the reaction CCHCC* → CHC* + C2* on Mo(110) by RPBE//rev-vdW-DF2 → transition-state energy relative to the adsorbed reactant 0.37 eV
an isolated pair of neutral Cr and W atoms, lowest electronic state found, relative to the separate atoms by scalar-relativistic Hartree-Fock (remark: not checked against measurements; lacks spin-orbit coupling, which matters here) → V(r = 1.6 Å) 9.430 eV, V(r = 1.8 Å) 4.846 eV, V(r = 2 Å) 2.538 eV
aqueous half-reaction [Cu(C2F3O2)(H2O)5]⁺ + e⁻ ⇌ [Cu(C2F3O2)(H2O)3] + 2 H2O, ligand, in any protonation state: trifluoroacetate by ωB97M-V/C-PCM//B3LYP-D4 with no outer waters and a literature proton hydration energy (remark: the same calculation in ωB97M-V/SMD missed its lab check) → E°_red (vs. SHE) 0.61 V
amorphous RuO2 film on Ru(0001) bearing 3.8 OH/nm² (model of the native oxide on Ru), reaction OH* + H2 → H* + H2O, 1.57 nm² cell by rev-vdW-DF2//r2SCAN+rVV10 (remark: r2SCAN+rVV10 missed its lab check on barriers; its electronic state is in doubt; one patch of a glass that a learned potential made) → energy barrier with respect to the adsorbed state 0.55 eV, ΔE‡ relative to the separated reactants 0.40 eV
RuCp2/Ru(0001) adsorption system with no coadsorbates, coverage 0.99 per nm², intact by r2SCAN+rVV10 (remark: partly dissociated, with a bond stretched by over 18%; at best metastable, as a reacted form is lower in r2SCAN+rVV10) → shortest bond length between adsorbate Ru and surface Ru 2.71 Å, shortest bond length between an C atom of the adsorbate and an Ru atom of the surface 2.13 Å, shortest bond length between an H atom of the adsorbate and an Ru atom of the surface 1.81 Å, largest change in Ru-C bond length on adsorption 0.521 Å, largest change in C-H bond length on adsorption 0.115 Å, largest change in d(C–C) from the free to the adsorbed molecule 0.056 Å
m-hafnium oxide, Si_{Hf}-V_{Hf} complex, charge -3, spin 1/2, about C1 symmetry, nucleus: O with 3 Hf at 2.05 to 2.15 Å, 2.56 Å from the atom with the most spin by r2SCAN on HSE06 geometries (remark: in a test radical the isotropic part was over 25% off the all-electron value) → isotropic ¹⁷O hyperfine constant A_iso -19.1 MHz, uniaxial hyperfine constant b of the oxygen-17 nucleus (A∥ = a + 2b) -14.8 MHz
β-Si3N4(0001) surface with 6.0 NH2/nm² and 6.0 NH/nm², reaction N-MoF5* + NH3 + NH3 → N-MoF4(NH2)* + NH3·HF (co-reactant's ligand exchange; following N-H* + MoF6 → N-MoF5* + HF; the grafted Mo is bonded to one N of the surface; one surface proton has also moved), 1.50 nm² cell by RPBE//r2SCAN+rVV10 (remark: not checked against measurements) → pre-reaction co-adsorption energy of both molecules, negative for binding -0.12 eV, E_rxn with the gaseous product still adsorbed, relative to the separated reactants 0.51 eV
a-In-Zn-O (In:Zn = 1:2) containing an O_i defect, at a site where it rests at charge 0 as a peroxide ion, with O bonded to Zn at 1.99 Å, In at 2.13 Å, Zn at 2.45 Å, and O bonded to Zn at 2.08 Å, In at 2.30 Å, In at 2.31 Å by DD-PBE0 (remark: a learned potential made the glass; not checked against measurements, and a related check on crystals missed; one site in one model; includes a lasting rearrangement of the glass) → (0/2-) defect level below the bottom of the conduction band 1.08 eV, (0/2-) defect level above the top of the valence band 1.62 eV